Computed values

At the r2SCAN level, tetragonal BaTiS₂O (space group P4/mmm) shows a volume of 19 Å3/atom.

According to r2SCAN, P replacing N (P_N) (site 3 of 4) in tetragonal Hf₈N₅ (space group P4̄m2) (1/10 substitution) has a near-Fermi-level density of states (DOS, window half-width ≈ 0.4 eV) of 0.434 states/eV per atom.